- Al2PAs in C2, neutral P vacancy (site 1 of 3), 36-atom cell, from the pure elements: r²SCAN E_f 4.67 eV
- HfNbN₂ in Pbcm, orthorhombic, neutral niobium-on-hafnium antisite defect (NbHf), 32-atom cell, from the pure elements: PET-MAD-S 1.6 (machine-learned potential) E_f 1.21 eV
- Re₂SeTe₃ in P-1, triclinic, neutral rhenium self-interstitial (Reᵢ), 36-atom cell, from the pure elements: r²SCAN (remark: doubtful: it includes the strain energy of another functional's geometry) E_f 4.45 eV
- RuRhTe₄ in P2₁/c, monoclinic, neutral tellurium monovacancy (VTe) (next to 2 Rh, 1 Ru and 1 Te), 24-atom cell, from the pure elements: PET-OMat-S (machine-learned potential) E_f 2.00 eV
- YAgW2O8 in C2/m, neutral W vacancy (4-fold site), 24-atom cell, from the pure elements: PBEsol E_f 15.78 eV
- Cd2Sn2PSb3 in C2, neutral Sn vacancy, 32-atom cell, from the pure elements: r²SCAN (remark: doubtful: it includes the strain energy of another functional's geometry) E_f 1.10 eV
- MnRu2As in P4/mmm, neutral Mn-on-Ru antisite, 32-atom cell, from the pure elements: r²SCAN+rVV10 (remark: doubtful: it includes the strain energy of another functional's geometry) E_f 0.75 eV
- PdNi₃GeSi₃ in R3, rhombohedral, neutral silicon monovacancy (VSi), 32-atom cell, from the pure elements: HSE06 (remark: doubtful: it includes the strain energy of another functional's geometry) E_f -0.91 eV